Ti3AlN4 (P3m1), (11-20) surface, 4.8 Å film; PBEsol; γ_surf: 1.70 J/m²
MgIn3 (I4/mmm, No. 139), (100) slab, film thickness 6.9 Å; PBE+D3(BJ) (remark: doubtful: it includes the strain energy of another functional's geometry); γ_surf: 0.72 J/m²